First-principles data

Si(100)-(2×1), with one H on each dimer atom, surface Si atom (bonded to 3 Si, and to Mo of the adsorbate; 0.1 Å above the adsorbate-free surface's top heavy atom) beside the adsorbed product of the step Si-H* + Mo(NtBu)2(NMe2)2 → Si-Mo(NtBu)2(NMe2)* + HNMe2, coverage 0.85 per nm²
functional: r2SCAN ΔSCF on r2SCAN+rVV10 geometries
remark: its lab check passed, but had no case like this; the product may have lower forms
Si 2p3/2 binding energy (referenced to the vacuum level of the adsorbate-free surface, calibrated to one measured line): 103.69 eV
binding energy offset of the silicon 2p3/2 photoemission peak from the substrate's own peak: -0.15 eV
initial-state contribution to the Si 2p3/2 core-level shift relative to the substrate peak: -0.15 eV
Si 2p3/2 final-state shift vs. the substrate line: 0.00 eV